Computed values

crystal, symmetry, system, functional, workfunction [eV], expt.
orthorhombic BaSn (001) surface, No. 63, slab thickness = 14.2 Å, DFT (PBE), 2.95, -
trigonal YBr, No. 164, "2D sheet, 1L", vdW-DF, 4.45, -
Bi2Te3-type In2Te3, No. 166, "2D sheet, N = 3 layers", revPBE+D3(BJ), 5.12, -
orthorhombic MoPt (001) surface, No. 51, slab thickness = 19.7 Å, DFT (PBEsol), 5.24, -
cubic FeCoMn2 (110) surface, No. 216, slab thickness = 4.0 Å, r2SCAN+rVV10, 4.40, -
S-MgCuAl2 (001) surface, -, slab thickness = 3.5 Å, DFT-LDA, 4.20, -
CaSr3, -, "(111) slab, slab thickness of about 14 Å", DFT (PBE), 2.63, -
trigonal CoAgAl (11-20) surface, No. 156, slab thickness = 5.6 Å, r2SCAN meta-GGA, 4.15, -
Cu3Ti-type Cu3Sn (100) surface, -, slab thickness = 8.5 Å, r2SCAN meta-GGA, 4.67, -
orthorhombic Ti2HfCN2 (010) surface, No. 71, slab thickness = 8.9 Å, DFT (PBE), 2.98, -
tetragonal NiCu2 (001) surface, No. 139, slab thickness = 5.3 Å, PW91, 4.48, -
hexagonal GeTe (10-10) surface, No. 194, slab thickness = 18.4 Å, DFT (PBE), 4.33, "GeTe (R3m): work function = 4.8 eV (2e+20 carriers per cm³, p-type, from Al-Al2O3-GeTe junction, tunnelling)"